First-principles data

With SevenNet-l3i5 (machine-learned potential), we obtain for ordered Sn0.5Si0.25Ge0.25O2 in Immm, no. 71 a bulk modulus of 207 GPa.
With DFT-PBEsol, we obtain for BaSrNF in R3m, no. 160 a bulk modulus of 55 GPa.
With PET-OMAD-S (machine-learned potential), we obtain for In4GaSb5 in R3m a bulk modulus of 42 GPa.
With DFT-PBE, we obtain for IrCo2 in P-3m1, no. 164 a bulk modulus of 237 GPa.